## alpha-quartz SiO$_2$, Au replacing Si (Au$_{\mathrm{Si}}$), charge -2, spin 1/2, about C1 symmetry, nucleus: O with 2 Si at 1.61 to 1.62 Å, 3.49 Å from the atom with the most spin
DD-PBE0 on HSE06 geometries results
isotropic part of the ¹⁷O hyperfine tensor: -3.40 MHz
uniaxial hyperfine constant b of the oxygen-17 nucleus (A∥ = a + 2b): -0.86 MHz
oxygen-17 quadrupole coupling constant (QCC): -5.52 MHz
net spin within the atom's Voronoi cell: 0.011 electrons